S at the fcc Au Σ5 (310)[001] symmetric tilt GB, one segregated atom for every 0.54 nm² of boundary | RPBE (remark: the same calculation in r2SCAN missed its lab check) | segregation energy from a substitutional site in bulk Au (negative if bound) (most stable site): -0.72 eV